underdense amorphous InGaZnO4 of density 4.75 g/cm³, Zn atom (bonded to 3 O; 2.95 Å from the defect) at interstitial H (charge -1; as a hydroxyl; nearest metals In at 2.7 Å, In at 2.8 Å, In at 2.8 Å, Ga at 2.8 Å and Ga at 2.9 Å) by LAK on r2SCAN geometries (remark: such values missed their lab check; a learned potential made the glass; it may ionize in a larger cell; metals trap two of the electrons, and in HSE06 such forms are almost never as stable as charge +1; includes a lasting rearrangement of the glass) → ⁶⁷Zn quadrupolar coupling constant C_Q 49.4 MHz